Relaxed structures from a DFT study of an O vacancy near the interface of amorphous HfO2 on amorphous Al2O3

They can include metastable forms and reference structures, such as a clean host or a free molecule. Learned potentials proposed many of the starting structures, and made any amorphous part.

A periodic cell (Al52Hf40O157, charge +1, net moment 1 μB), relaxed in HSE06:
249
Lattice="11 0 0 0 11 0 0 0 23.3476" pbc="T T T"
Al 3.315 7.159 0.014
O 0.763 4.513 0.151
Hf 0.054 6.549 0.231
Hf 1.194 9.501 0.332
Hf 4.698 2.285 0.428
O 2.415 0.17 0.53
O 9.68 3.067 0.51
O 3.764 5.451 0.524
O 7.135 7.26 0.604
Hf 8.175 1.836 0.794
Hf 4.52 9.987 0.965
O 10.059 8.22 1.14
Hf 8.075 8.936 1.068
O 1.745 7.608 1.161
O 4.423 7.818 1.33
O 8.59 10.977 1.472
O 7.469 4.975 1.562
O 0.999 1.937 1.678
Hf 5.351 5.804 1.847
O 6.323 9.816 1.786
O 4.406 1.136 1.998
O 5.063 3.745 1.954
O 10.19 5.634 2.006
Hf 0.086 3.767 2.144
O 0.871 9.855 2.343
O 7.07 1.755 2.622
O 3.428 9.92 2.637
Hf 2.354 0.712 2.738
O 1.64 4.396 3.07
Hf 2.894 7.982 3.053
Hf 10.661 8.325 3.131
O 8.448 9.012 3.151
Hf 8.438 5.25 3.285
O 3.899 6.261 3.313
Hf 7.398 10.874 3.343
O 9.547 3.479 3.524
O 6.612 6.435 3.496
Hf 5.295 2.622 3.655
O 1.175 7.184 3.694
O 3.483 1.82 4.127
O 9.417 6.94 4.183
O 7.104 3.969 4.337
O 1.272 0.836 4.442
O 8.966 0.551 4.474
O 4.529 4.22 4.614
Hf 2.624 5.139 4.604
Hf 7.465 7.912 4.719
O 6.363 9.732 4.707
O 3.228 8.501 4.946
Hf 8.386 2.502 5.035
O 10.769 9.137 4.97
O 6.447 1.57 5.16
Hf 10.762 0.088 5.457
O 1.909 3.503 5.587
Hf 5.741 5.529 5.655
O 7.757 6.047 5.797
O 5.761 7.561 5.847
O 1.344 6.051 6.037
Hf 4.653 9.264 5.991
O 4.176 0.247 6.078
Hf 2.623 1.61 6.063
Hf 10.532 7.181 6.074
O 10.286 2.053 6.168
O 10.079 5.098 6.182
O 8.571 8.614 6.201
O 3.836 5.829 6.486
O 1.412 0.006 6.825
O 8.137 3.18 6.9
O 4.333 2.795 7.003
Hf 0.661 4.115 7.035
Hf 5.647 1.225 7.173
O 0.916 8.197 7.312
O 9.902 10.605 7.392
O 7.728 0.808 7.477
Hf 8.453 5.115 7.493
O 6.301 4.98 7.554
Hf 2.559 6.945 7.619
Hf 7.924 9.824 7.563
O 5.89 10.092 7.669
O 1.607 2.397 7.845
O 3.716 8.67 7.821
O 9.576 6.971 7.86
Hf 9.431 1.775 8.046
Hf 0.648 9.928 8.335
O 10.09 3.754 8.437
O 1.554 5.314 8.39
Hf 4.87 4.014 8.606
O 3.91 0.745 8.66
O 5.987 2.349 8.921
O 4.173 5.88 9.332
O 10.968 0.778 9.366
O 8.397 9.235 9.375
Hf 4.315 9.885 9.394
Hf 2.272 1.58 9.572
O 8.519 5.527 9.596
O 3.147 3.484 9.704
O 2.131 10.319 9.726
Hf 9.398 7.425 9.848
O 2.231 7.287 9.914
O 0.01 8.644 9.927
O 8.794 2.147 9.965
O 5.818 8.439 10.013
Hf 2.266 5.243 10.279
O 5.867 10.931 10.415
Hf 9.486 3.942 10.513
O 0.596 4.205 10.699
O 5.636 3.974 10.796
Hf 5.616 1.883 10.875
Hf 4.577 7.128 10.884
Hf 7.246 9.612 11.088
O 3.734 1.482 11.243
O 3.652 8.936 11.21
Hf 10.212 0.811 11.29
Hf 1.549 8.875 11.34
O 1.29 1.593 11.499
O 8.377 7.87 11.513
O 8.265 0.261 11.768
O 3.213 5.962 12.021
O 6.149 6.484 12.036
O 10.136 2.672 12.065
O 8.251 4.46 12.071
Al 6.509 4.737 12.081
O 0.023 10.13 12.091
Al 0.789 3.29 12.232
Al 2.72 1.292 12.715
O 6.487 2.08 12.694
O 1.092 7.44 12.802
Al 10.668 6.354 12.873
Al 7.457 7.337 12.999
O 6.814 9.097 12.999
O 0.446 4.814 13.198
O 2.134 10.52 13.185
Al 8.134 1.326 13.329
O 2.167 3 13.337
O 8.997 6.386 13.613
O 4.214 0.726 13.676
O 9.843 0.734 13.671
Al 2.768 6.607 13.65
O 6.57 4.595 13.866
Al 0.354 10.681 13.884
Al 8.355 4.54 14
O 3.511 8.225 13.993
Al 5.633 1.572 14.204
O 8.65 2.808 14.28
Al 3.565 10.065 14.253
O 7.019 0.475 14.515
O 4.368 5.9 14.485
Al 1.476 4.096 14.719
Al 6.823 9.713 14.673
O 6.724 7.326 14.753
O 0.873 1.21 14.886
Al 10.222 2.105 14.933
Al 4.873 7.574 15.029
Al 5.374 4.64 15.143
O 1.939 5.84 15.071
O 10.831 9.624 15.199
O 5.158 9.524 15.272
O 5.229 2.834 15.387
O 10.823 3.774 15.418
O 8.224 9.173 15.607
O 8.416 5.188 15.803
O 3.044 10.802 15.781
Al 8.203 7.293 15.878
Al 2.196 1.348 16.044
O 2.408 3.198 15.985
O 9.979 7.069 16.193
O 9.626 1.193 16.318
Al 9.31 10.403 16.356
Al 10.231 5.174 16.46
Al 0.052 8.449 16.5
O 4.309 7.368 16.689
Al 2.256 6.257 16.818
O 5.843 4.902 16.885
Al 4.336 10.315 16.995
Al 5.5 2.417 17.154
O 1.619 7.921 17.151
O 5.285 0.746 17.285
Al 7.623 4.669 17.344
O 7.243 2.857 17.359
O 0.715 5.505 17.36
O 7.367 7.157 17.481
Al 8.496 1.648 17.562
O 10.347 9.692 17.624
O 8.005 10.968 17.606
O 2.48 1.554 17.748
Al 2.536 3.39 17.782
Al 5.625 7.63 17.811
O 3.188 5.182 17.889
O 9.578 4.388 17.954
O 5.536 9.353 18.005
O 2.963 10.074 18.203
O 4.401 3.176 18.408
Al 4.894 4.992 18.454
Al 2.119 8.661 18.683
Al 6.878 10.244 18.703
O 1.17 3.547 18.951
Al 0.153 5.046 19.042
O 9.122 2.051 19.126
O 7.61 5.125 19.082
Al 2.685 0.511 19.249
O 5.324 6.593 19.173
Al 10.697 10.38 19.227
Al 8.011 6.965 19.275
O 9.73 6.874 19.514
O 7.645 8.851 19.503
O 0.858 0.636 19.553
Al 8.816 3.837 19.589
O 0.677 8.989 19.664
O 3.056 7.925 19.947
O 1.12 6.255 19.966
O 6.705 0.427 20.088
Al 1.006 2.309 20.198
O 2.756 1.996 20.282
O 5.349 4.444 20.262
Al 3.977 3.219 20.385
O 9.45 10.781 20.379
Al 8.265 1.279 20.525
O 10.268 4.216 20.548
Al 0.01 7.559 20.451
O 3.783 10.648 20.536
Al 2.693 6.316 20.782
O 7.837 3.038 20.86
Al 5.725 6.096 20.977
O 7.269 6.983 21.008
O 2.987 4.54 21.121
Al 3.982 8.895 21.139
Al 5.284 0.311 21.249
Al 7.249 8.72 21.212
O 5.069 2.252 21.418
O 5.666 9.38 21.536
Al 6.386 3.494 21.637
O 4.325 6.973 21.713
O 0.493 2.417 21.911
Al 9.55 10.632 22.123
O 0.078 8.087 22.162
O 8.486 1.014 22.302
Al 10.383 3.867 22.353
O 6.392 5.1 22.399
O 1.945 6.35 22.429
O 8.395 9.316 22.425
O 9.449 5.534 22.72
O 3.127 8.972 22.782
Al 2.514 4.569 22.893
O 0.079 10.952 22.883
O 5.168 0.397 23.026
O 2.834 2.809 23.231
Al 1.356 1.564 23.283
O 6.625 2.725 23.296
Al 7.777 5.735 23.306

A periodic cell (Al52Hf40O157), relaxed in HSE06:
249
Lattice="11 0 0 0 11 0 0 0 23.3476" pbc="T T T"
Al 3.316 7.167 0.02
O 0.75 4.527 0.166
Hf 0.047 6.555 0.263
Hf 1.173 9.493 0.325
Hf 4.683 2.294 0.437
O 2.391 0.17 0.53
O 9.655 3.099 0.513
O 3.751 5.456 0.533
O 7.142 7.285 0.626
Hf 8.145 1.871 0.817
Hf 4.483 10.003 0.982
Hf 8.06 8.966 1.062
O 1.742 7.614 1.158
O 10.031 8.221 1.164
O 4.405 7.813 1.356
O 8.558 0.011 1.485
O 7.433 4.988 1.575
O 0.952 1.946 1.657
O 6.292 9.827 1.778
Hf 5.307 5.805 1.877
O 4.363 1.135 2.005
O 5.019 3.75 1.96
O 10.148 5.627 2.017
Hf 0.031 3.762 2.157
O 0.84 9.854 2.338
O 6.992 1.774 2.614
Hf 2.26 0.692 2.725
O 3.391 9.917 2.655
O 1.591 4.413 3.065
Hf 2.843 7.977 3.06
Hf 10.605 8.345 3.17
O 8.395 9.041 3.161
Hf 8.402 5.272 3.295
Hf 7.315 10.895 3.34
O 3.852 6.262 3.356
O 9.481 3.485 3.536
O 6.571 6.453 3.499
Hf 5.179 2.606 3.656
O 1.111 7.176 3.666
O 3.34 1.841 4.075
O 9.357 6.955 4.198
O 7.03 4.019 4.345
O 1.103 0.875 4.376
O 8.846 0.596 4.491
O 4.434 4.222 4.594
Hf 2.514 5.134 4.632
Hf 7.401 7.947 4.724
O 6.293 9.746 4.706
O 3.109 8.462 4.962
O 10.679 9.166 4.99
O 6.334 1.609 5.149
Hf 8.274 2.541 5.064
Hf 10.631 0.124 5.463
O 1.731 3.499 5.568
Hf 5.691 5.548 5.574
O 7.685 6.09 5.811
O 5.638 7.552 5.776
O 4.048 0.222 5.973
Hf 2.48 1.585 6.007
Hf 4.538 9.257 5.992
O 1.271 6.102 6.075
Hf 10.432 7.202 6.149
O 8.482 8.609 6.239
O 10.144 2.085 6.253
O 9.993 5.102 6.25
O 3.767 5.642 6.616
O 1.27 0.02 6.748
O 4.087 2.75 6.794
O 8.024 3.24 6.909
Hf 0.533 4.026 7.081
Hf 5.46 1.238 7.169
O 0.805 8.258 7.358
O 9.744 10.685 7.376
O 7.52 0.857 7.52
O 6.164 5.008 7.494
Hf 8.323 5.165 7.521
Hf 7.801 9.863 7.566
O 5.759 10.064 7.605
Hf 2.387 6.943 7.701
O 3.627 8.626 7.832
O 1.542 2.334 7.878
O 9.53 6.957 7.917
Hf 9.201 1.812 8.121
Hf 4.441 4.203 8.209
O 1.641 5.1 8.349
Hf 0.516 10.034 8.346
O 3.847 0.701 8.513
O 9.992 3.708 8.543
O 5.643 2.62 8.732
O 4.004 5.997 9.319
O 8.28 9.298 9.347
O 10.648 0.853 9.431
Hf 4.253 9.88 9.374
Hf 2.384 1.606 9.597
O 8.361 5.594 9.598
O 2.042 10.376 9.644
O 3.105 3.517 9.748
O 1.725 7.134 9.77
O 8.105 2.446 9.887
Hf 9.308 7.47 9.947
O 10.782 8.907 9.891
O 5.723 8.529 10.068
O 5.947 0.056 10.192
Hf 2.142 5.203 10.36
Hf 9.219 3.985 10.511
Hf 5.928 2.116 10.674
O 0.343 4.564 10.894
Hf 4.613 7.092 10.896
O 3.42 8.756 11.026
O 3.96 1.389 11.083
O 5.54 4.035 11.088
Hf 7.207 9.773 11.062
Hf 1.296 8.559 11.264
Hf 10.468 0.679 11.431
O 8.086 7.929 11.424
O 1.486 1.38 11.523
O 8.443 0.27 11.743
O 10.113 2.645 11.884
O 3.146 6.077 11.969
O 8.18 4.632 12.123
O 6.047 6.549 12.21
Al 6.446 4.818 12.304
O 0.132 9.979 12.261
Al 2.961 0.875 12.441
Al 0.261 3.856 12.516
O 6.654 2.042 12.652
Al 10.341 6.77 12.776
O 1.098 7.336 12.963
Al 7.309 7.562 13.024
O 6.708 9.286 13.002
Al 8.276 1.316 13.313
O 1.765 3.722 13.307
O 2.259 10.459 13.318
O 10.309 5.068 13.396
O 4.356 0.65 13.586
O 10.04 0.753 13.671
Al 2.7 6.624 13.655
O 8.854 7.124 13.806
Al 8.577 4.516 13.976
O 6.707 4.566 14.033
O 3.583 8.191 14.03
Al 0.524 10.664 13.988
Al 5.761 1.548 14.114
O 8.839 2.781 14.256
Al 3.684 10.043 14.347
O 7.144 0.495 14.545
O 4.381 5.769 14.478
Al 6.835 9.731 14.737
O 6.624 7.481 14.796
O 1.026 1.265 14.927
Al 10.379 2.099 14.986
Al 1.611 4.161 14.977
Al 4.856 7.445 15.033
Al 5.41 4.541 15.188
O 1.979 5.904 15.159
O 10.926 9.671 15.303
O 5.31 2.71 15.417
O 5.181 9.604 15.377
O 10.974 3.756 15.544
O 8.269 9.226 15.643
O 8.567 5.222 15.739
Al 8.347 7.329 15.655
O 3.187 10.9 15.829
O 2.636 3.222 16.039
Al 2.321 1.395 16.085
O 10.073 7.101 16.25
O 9.741 1.203 16.353
Al 9.36 10.42 16.41
Al 10.337 5.248 16.463
Al 0.113 8.469 16.577
O 4.282 7.282 16.698
O 5.879 4.901 16.891
Al 2.407 6.331 16.895
Al 4.412 10.333 17.043
Al 5.628 2.374 17.203
O 1.681 7.964 17.227
O 7.346 2.926 17.346
Al 7.691 4.832 17.304
O 0.84 5.526 17.382
O 7.444 7.07 17.387
O 5.45 0.691 17.543
O 8.069 0.042 17.629
Al 8.594 1.712 17.561
Al 5.698 7.582 17.741
O 10.376 9.699 17.694
O 2.554 1.586 17.794
Al 2.643 3.412 17.856
O 9.655 4.5 17.98
O 3.264 5.186 18.001
O 5.557 9.288 17.979
O 3.012 10.111 18.232
O 4.504 3.161 18.435
Al 4.992 4.98 18.495
Al 6.811 10.362 18.627
Al 2.158 8.715 18.742
O 1.218 3.556 18.964
Al 0.217 5.054 19.034
O 9.178 2.113 19.146
O 7.634 5.164 19.083
O 5.404 6.611 19.157
Al 8.028 7.037 19.24
Al 2.723 0.537 19.285
Al 10.722 10.405 19.273
O 7.621 8.925 19.434
O 9.73 6.995 19.548
O 0.891 0.663 19.567
Al 8.842 3.899 19.584
O 0.732 9.041 19.744
O 1.131 6.287 19.983
O 3.097 7.934 19.967
O 6.728 0.46 20.118
Al 1.024 2.33 20.212
O 2.78 2.025 20.314
O 5.365 4.479 20.297
Al 4.006 3.242 20.421
O 9.471 10.836 20.408
Al 8.284 1.327 20.525
Al 0.031 7.595 20.482
O 10.296 4.266 20.556
O 3.799 10.668 20.569
Al 2.712 6.324 20.788
O 7.859 3.086 20.863
Al 5.772 6.147 20.976
O 7.294 7.057 20.988
O 2.996 4.55 21.141
Al 7.275 8.797 21.149
Al 4.013 8.906 21.161
Al 5.311 0.328 21.272
O 5.093 2.276 21.443
O 5.687 9.41 21.548
Al 6.409 3.53 21.655
O 4.349 6.985 21.729
O 0.48 2.435 21.913
Al 9.534 10.687 22.148
O 0.099 8.111 22.204
O 8.47 1.064 22.319
Al 10.374 3.894 22.353
O 6.431 5.145 22.391
O 1.948 6.358 22.434
O 8.395 9.357 22.421
O 9.447 5.561 22.734
O 3.135 8.981 22.795
Al 2.5 4.577 22.904
O 0.069 10.978 22.902
O 5.161 0.412 23.048
O 2.818 2.813 23.237
Al 1.332 1.567 23.277
O 6.609 2.77 23.315
Al 7.781 5.765 23.337

A periodic cell (Al52Hf40O157, charge +1, net moment 1 μB), relaxed in HSE06:
249
Lattice="11 0 0 0 11 0 0 0 23.3476" pbc="T T T"
Al 3.304 7.157 0.037
O 0.745 4.52 0.159
Hf 0.034 6.554 0.252
Hf 1.171 9.492 0.329
Hf 4.678 2.278 0.445
O 2.388 0.163 0.534
O 9.656 3.086 0.502
O 3.744 5.444 0.533
O 7.144 7.281 0.6
Hf 8.156 1.845 0.798
Hf 8.055 8.964 1.041
Hf 4.479 9.987 1.008
O 10.03 8.225 1.135
O 1.724 7.606 1.171
O 4.398 7.797 1.369
O 8.569 10.995 1.472
O 7.421 4.983 1.576
O 0.949 1.94 1.655
O 6.297 9.819 1.774
Hf 5.301 5.79 1.883
O 4.367 1.108 2.01
O 5.017 3.728 1.957
O 10.138 5.616 1.999
Hf 0.028 3.758 2.15
O 0.81 9.879 2.323
O 6.998 1.752 2.589
Hf 2.264 0.69 2.73
O 3.365 9.894 2.669
O 1.588 4.411 3.062
Hf 2.824 7.953 3.089
Hf 10.58 8.387 3.147
O 8.402 9.032 3.145
Hf 8.4 5.262 3.3
Hf 7.331 10.887 3.341
O 3.84 6.238 3.359
O 9.487 3.472 3.526
O 6.56 6.438 3.494
Hf 5.204 2.576 3.648
O 1.065 7.213 3.703
O 3.358 1.832 4.077
O 9.364 6.955 4.176
O 7.039 3.983 4.337
O 1.139 0.841 4.4
O 8.879 0.581 4.481
O 4.46 4.193 4.587
Hf 2.553 5.06 4.63
Hf 7.418 7.938 4.721
O 6.287 9.723 4.674
O 3.125 8.421 4.987
O 10.677 9.159 4.994
O 6.371 1.571 5.128
Hf 8.311 2.521 5.055
Hf 10.658 0.107 5.483
O 1.754 3.453 5.569
Hf 5.706 5.528 5.557
O 7.709 6.05 5.75
O 5.666 7.529 5.788
O 4.085 0.203 5.959
Hf 2.51 1.55 6.021
Hf 4.569 9.236 5.982
O 1.33 6.045 6.069
Hf 10.546 7.154 6.054
O 10.037 5.048 6.182
O 8.465 8.619 6.236
O 10.18 2.064 6.257
O 3.8 5.601 6.628
O 4.125 2.73 6.796
O 1.301 10.994 6.783
O 8.069 3.216 6.908
Hf 5.497 1.223 7.145
Hf 0.574 4.023 7.082
O 0.868 8.224 7.33
Hf 8.357 5.15 7.449
O 9.788 10.671 7.386
O 7.563 0.852 7.494
O 6.205 4.973 7.461
Hf 7.832 9.862 7.58
O 5.793 10.061 7.594
Hf 2.455 6.93 7.703
O 9.591 6.906 7.806
O 3.692 8.606 7.843
O 1.586 2.333 7.881
Hf 9.248 1.793 8.117
Hf 4.5 4.179 8.219
O 1.623 5.134 8.386
Hf 0.534 9.973 8.364
O 3.872 0.671 8.492
O 10.054 3.691 8.55
O 5.684 2.584 8.733
O 4.071 5.959 9.31
O 10.7 0.849 9.445
O 8.428 9.42 9.365
Hf 4.351 9.878 9.359
O 8.342 5.57 9.538
Hf 2.437 1.6 9.584
O 2.074 10.314 9.682
O 3.111 3.52 9.769
O 1.895 7.179 9.802
Hf 9.25 7.433 9.764
O 8.176 2.433 9.912
O 10.878 8.768 9.889
O 5.844 8.503 10.031
O 6.044 0.035 10.165
Hf 2.153 5.223 10.376
Hf 9.269 4.024 10.482
Hf 6.034 2.088 10.662
Hf 4.693 7.085 10.853
O 4.045 1.346 11.045
O 0.277 4.817 10.963
O 3.57 8.794 11.04
Hf 7.321 9.771 11.043
O 5.667 4.017 11.059
Hf 1.456 8.661 11.225
Hf 10.511 0.799 11.433
O 8.243 7.923 11.419
O 1.56 1.384 11.511
O 8.476 0.324 11.748
O 10.228 2.775 11.929
O 3.218 6.093 11.951
O 0.152 10.033 12.138
O 8.299 4.686 12.166
O 6.126 6.545 12.184
Al 6.539 4.819 12.284
Al 3.033 0.82 12.374
Al 0.194 4.144 12.597
O 6.666 2.021 12.688
O 1.085 7.339 12.906
Al 7.392 7.572 12.964
O 6.767 9.277 12.977
O 2.313 10.366 13.184
Al 8.271 1.271 13.339
O 1.742 3.885 13.273
O 4.347 0.635 13.602
Al 2.73 6.58 13.611
O 10.029 0.663 13.701
O 10.327 5.258 13.698
O 8.862 7.322 13.9
Al 0.56 10.538 13.878
Al 8.593 4.496 14.012
O 6.736 4.561 14.027
Al 10.622 7.092 13.976
O 3.589 8.146 14.013
Al 5.762 1.517 14.127
O 8.874 2.755 14.248
Al 3.685 9.989 14.308
O 4.37 5.724 14.485
O 7.143 0.454 14.58
Al 6.824 9.678 14.711
O 6.613 7.485 14.788
O 0.209 9.098 14.844
O 1.004 1.089 14.944
Al 10.39 1.996 14.969
Al 1.624 4.149 14.972
Al 4.848 7.407 15.021
O 1.934 5.927 15.137
Al 5.43 4.515 15.181
O 5.332 2.689 15.428
O 5.177 9.578 15.354
O 0.015 3.628 15.566
Al 8.272 7.316 15.674
O 8.252 9.228 15.708
O 8.556 5.224 15.769
O 3.16 10.82 15.797
O 2.64 3.165 15.993
O 10.222 7.032 15.954
Al 2.324 1.331 16.058
O 9.653 1.173 16.354
Al 10.343 5.115 16.435
Al 0.191 8.466 16.464
Al 9.103 10.475 16.566
O 4.268 7.265 16.685
O 5.884 4.921 16.884
Al 2.399 6.314 16.883
Al 4.392 10.286 17.016
Al 5.612 2.334 17.213
O 1.681 7.934 17.229
Al 7.678 4.819 17.33
O 7.317 2.93 17.38
O 0.811 5.502 17.358
O 7.464 7.077 17.38
O 10.438 9.758 17.481
O 5.425 0.649 17.55
Al 8.603 1.785 17.609
Al 5.683 7.557 17.729
O 8.015 0.116 17.777
O 2.57 1.545 17.761
Al 2.647 3.365 17.828
O 9.632 4.449 17.961
O 3.247 5.149 17.954
O 5.539 9.26 17.962
O 3.003 10.084 18.217
O 4.496 3.143 18.41
Al 4.969 4.96 18.482
Al 2.155 8.691 18.737
Al 6.713 10.372 18.682
O 1.21 3.524 18.929
Al 0.227 5.028 19.026
O 7.641 5.173 19.095
O 5.392 6.59 19.14
O 9.219 2.127 19.18
Al 10.718 10.404 19.189
Al 2.727 0.515 19.267
Al 8.008 7.038 19.254
O 7.584 8.927 19.428
O 0.888 0.645 19.52
O 9.72 7.007 19.482
Al 8.838 3.909 19.614
O 0.675 9.017 19.646
O 1.125 6.28 19.96
O 3.068 7.933 19.986
O 6.695 0.467 20.15
Al 1.013 2.307 20.192
O 2.772 2.011 20.282
O 5.343 4.463 20.282
O 9.47 10.805 20.345
Al 3.981 3.237 20.437
Al 8.279 1.313 20.522
O 10.303 4.282 20.549
Al 0.011 7.585 20.452
O 3.785 10.654 20.561
O 7.835 3.072 20.848
Al 2.693 6.32 20.804
Al 5.758 6.13 20.975
O 7.278 7.051 20.978
O 2.968 4.543 21.138
Al 7.257 8.789 21.154
Al 4 8.892 21.177
Al 5.281 0.322 21.293
O 5.064 2.272 21.457
O 5.671 9.402 21.544
Al 6.394 3.51 21.659
O 4.338 6.971 21.724
O 0.48 2.428 21.894
Al 9.559 10.656 22.094
O 0.09 8.102 22.166
O 8.509 1.046 22.292
Al 10.38 3.887 22.353
O 6.429 5.128 22.378
O 1.937 6.356 22.44
O 8.396 9.352 22.396
O 9.439 5.549 22.721
O 3.13 8.967 22.806
Al 2.492 4.566 22.911
O 0.087 10.964 22.857
O 5.144 0.392 23.057
O 2.815 2.8 23.232
Al 1.329 1.557 23.273
O 6.61 2.739 23.303
Al 7.776 5.748 23.339

A periodic cell (Al52Hf40O157, charge -1, net moment 1 μB), relaxed in HSE06:
249
Lattice="11 0 0 0 11 0 0 0 23.3476" pbc="T T T"
O 0.758 4.536 0.148
Hf 0.038 6.575 0.202
Hf 4.696 2.309 0.434
Hf 1.294 9.458 0.431
O 9.693 3.08 0.531
O 3.759 5.466 0.507
O 7.188 7.296 0.559
O 2.474 0.186 0.659
Hf 8.187 1.857 0.827
Hf 4.402 10.001 1.025
O 1.731 7.497 1.142
Hf 8.066 8.973 1.084
O 10.113 8.291 1.153
O 4.403 7.853 1.319
O 8.618 0.01 1.5
O 7.457 5 1.578
O 1.001 1.956 1.718
O 6.319 9.861 1.764
O 5.063 3.802 1.947
Hf 5.258 5.845 1.924
O 10.179 5.691 2.024
O 4.436 1.277 2.065
Hf 0.084 3.797 2.149
O 1.054 9.686 2.49
O 7.096 1.798 2.657
Hf 2.433 0.779 2.83
O 3.626 10.088 2.905
Hf 2.812 8.166 2.975
O 1.637 4.409 3.074
Hf 10.659 8.223 3.159
O 8.419 9.014 3.161
Hf 8.408 5.271 3.295
O 3.827 6.373 3.294
Hf 7.364 10.888 3.34
O 9.536 3.506 3.523
O 6.59 6.476 3.513
Hf 5.288 2.705 3.67
O 1.191 7.113 3.71
O 3.478 1.93 4.189
O 9.377 6.944 4.227
O 7.093 3.999 4.346
O 8.938 0.555 4.491
O 1.263 0.884 4.471
O 4.505 4.342 4.567
Hf 2.542 5.31 4.575
Hf 7.43 7.947 4.747
O 6.343 9.771 4.722
Hf 8.372 2.514 5.034
O 3.147 8.512 4.966
O 10.742 9.133 4.967
O 6.415 1.617 5.182
Hf 10.75 0.095 5.468
O 1.891 3.611 5.599
Hf 5.68 5.591 5.693
O 7.697 6.101 5.846
O 5.709 7.619 5.852
Hf 4.573 9.316 5.956
O 4.124 0.303 6.097
Hf 2.588 1.702 6.101
O 1.277 6.122 6.085
Hf 10.458 7.233 6.139
O 10.251 2.072 6.164
O 10.027 5.137 6.188
O 8.545 8.633 6.244
O 3.779 5.897 6.495
O 1.375 0.061 6.848
O 8.104 3.203 6.901
O 4.31 2.849 7.013
Hf 0.631 4.192 7.038
Hf 5.619 1.261 7.178
O 0.863 8.254 7.344
O 9.87 10.645 7.399
O 7.698 0.843 7.515
Hf 8.405 5.135 7.519
O 6.252 5.014 7.578
Hf 2.513 7.009 7.642
Hf 7.887 9.858 7.605
O 5.848 10.141 7.673
O 3.672 8.732 7.816
O 1.571 2.466 7.852
O 9.548 6.971 7.917
Hf 9.403 1.822 8.056
O 10.048 3.809 8.434
O 1.504 5.376 8.42
Hf 0.609 9.982 8.37
Hf 4.84 4.043 8.642
O 3.854 0.807 8.68
O 5.962 2.373 8.935
O 4.122 5.906 9.349
O 10.961 0.835 9.377
O 8.385 9.301 9.407
Hf 4.265 9.936 9.398
Hf 2.212 1.649 9.601
O 8.442 5.521 9.608
O 3.133 3.527 9.721
O 2.104 10.363 9.744
O 2.227 7.341 9.922
Hf 9.417 7.369 9.93
O 10.977 8.703 9.936
O 8.826 2.187 9.992
O 5.776 8.474 10.01
Hf 2.195 5.277 10.304
O 5.826 10.959 10.425
Hf 9.538 4.018 10.536
O 0.685 3.957 10.601
O 5.599 3.993 10.807
Hf 5.578 1.905 10.885
Hf 4.529 7.165 10.887
Hf 7.215 9.631 11.081
O 3.619 8.979 11.229
Hf 10.169 0.851 11.299
O 3.697 1.513 11.259
Hf 1.503 8.895 11.351
O 8.325 7.895 11.51
O 1.263 1.524 11.555
O 8.222 0.294 11.78
O 3.2 5.986 12.026
O 6.12 6.506 12.034
O 10.136 2.696 12.118
O 8.217 4.429 12.064
Al 6.49 4.762 12.072
O 10.971 10.146 12.11
Al 0.819 3.242 12.226
Al 10.651 6.322 12.605
Al 2.702 1.259 12.729
O 6.441 2.087 12.711
O 1.103 7.461 12.819
Al 7.446 7.341 12.999
O 6.795 9.109 13.011
O 0.554 4.831 13.094
O 2.103 10.502 13.209
Al 8.092 1.342 13.339
O 2.184 2.962 13.354
O 8.98 6.367 13.586
Al 2.688 6.645 13.632
O 4.201 0.697 13.674
O 9.794 0.74 13.692
O 6.552 4.616 13.861
Al 0.316 10.688 13.881
Al 8.344 4.564 13.975
O 3.501 8.228 14.012
Al 5.6 1.566 14.212
O 8.604 2.822 14.297
Al 3.54 10.054 14.264
O 6.991 0.482 14.531
O 4.341 5.899 14.506
Al 1.473 4.113 14.677
Al 6.806 9.715 14.68
O 6.707 7.336 14.761
O 0.841 1.216 14.885
Al 10.19 2.123 14.915
Al 4.855 7.562 15.035
Al 5.363 4.647 15.137
O 1.918 5.847 15.072
O 10.805 9.645 15.215
O 10.797 3.812 15.34
O 5.144 9.532 15.297
O 5.205 2.842 15.386
O 8.211 9.183 15.616
O 8.397 5.206 15.803
O 3.028 10.811 15.784
Al 8.194 7.293 15.871
Al 2.17 1.355 16.037
O 2.364 3.207 15.984
O 9.963 7.079 16.209
O 9.62 1.214 16.323
Al 10.213 5.181 16.431
Al 9.308 10.417 16.354
Al 0.034 8.456 16.502
O 4.317 7.393 16.705
Al 2.222 6.245 16.809
O 5.844 4.898 16.884
Al 4.346 10.313 16.986
Al 5.489 2.427 17.147
O 1.605 7.916 17.139
O 5.264 0.76 17.269
Al 7.627 4.657 17.342
O 0.693 5.487 17.347
O 7.232 2.851 17.372
O 7.37 7.176 17.488
Al 8.496 1.655 17.575
O 10.343 9.707 17.634
O 8.004 10.977 17.614
O 2.469 1.557 17.741
Al 2.52 3.392 17.778
Al 5.634 7.649 17.818
O 9.563 4.352 17.922
O 3.178 5.188 17.875
O 5.557 9.371 18.034
O 2.968 10.072 18.19
O 4.388 3.184 18.397
Al 4.886 5 18.441
Al 2.132 8.653 18.666
Al 6.913 10.239 18.738
O 1.162 3.545 18.956
Al 0.141 5.05 19.034
O 9.136 2.04 19.138
O 7.626 5.126 19.078
Al 2.703 0.512 19.24
O 5.333 6.591 19.164
Al 10.716 10.379 19.24
Al 8.034 6.966 19.264
O 9.763 6.826 19.461
O 7.72 8.863 19.517
O 0.88 0.632 19.561
Al 8.823 3.829 19.586
O 0.69 8.975 19.649
O 1.15 6.253 19.922
O 3.086 7.919 19.912
O 6.742 0.427 20.117
Al 1.023 2.308 20.214
O 5.362 4.442 20.241
O 2.772 1.998 20.273
Al 3.995 3.219 20.377
Al 0.022 7.535 20.42
O 9.506 10.791 20.425
O 10.27 4.226 20.543
O 3.806 10.653 20.511
Al 8.306 1.271 20.56
Al 2.715 6.315 20.757
O 7.856 3.031 20.865
Al 5.749 6.094 20.963
O 7.287 6.995 20.982
O 3.001 4.535 21.107
Al 4.006 8.892 21.114
Al 7.293 8.731 21.228
Al 5.293 0.303 21.27
O 5.091 2.252 21.402
O 5.694 9.386 21.491
Al 6.403 3.487 21.635
O 4.345 6.968 21.692
O 0.499 2.425 21.923
O 0.008 8.039 22.116
Al 9.634 10.649 22.178
O 8.559 1.036 22.335
Al 10.382 3.873 22.36
O 6.417 5.097 22.371
O 1.948 6.353 22.382
O 8.423 9.361 22.442
O 9.43 5.504 22.726
O 3.11 8.96 22.706
Al 2.506 4.579 22.881
O 0.178 10.978 22.946
O 5.096 0.399 23.041
O 2.827 2.815 23.231
Al 1.341 1.538 23.332
O 6.633 2.716 23.296
Al 7.767 5.733 23.326
Al 3.308 7.165 23.34
